We ran rev-vdW-DF2//r2SCAN+rVV10 on the removal of one surface atom as SiCl4(g) on H-saturated Si(110) (one H bonded to each top Si atom) after 3.2 HCl per nm² have been adsorbed (1.25 nm² surface cell) (remark: not checked against measurements; a rebuilt layer, which a real surface needn't reach; an upper bound) and found that its energy of removal at the most favourable site found, using surface ligands where any are needed is 0.38 eV.